First-principles data

PBEsol run on Pb2SnTiO6 (P4/mmm, #123), at 2 GPa (remark: doubtful) finished: electron effective mass = 0.70 m0
PBEsol run on ordered CuIn0.5Al0.5O2 (P-3m1, #164), +1.6% biaxial strain in the (0001) plane finished: strain along the (0001) plane normal = -0.790 %
r²SCAN+D3(BJ) run on SnZnO2 (P4mm), at 4 GPa finished: (V − V0)/V0 = -9.569 %
revTPSS run on Pt4B3 (C2/c, #15) (remark: doubtful: it includes the strain energy of another functional's geometry) finished: formation energy per atom = -0.06 eV/atom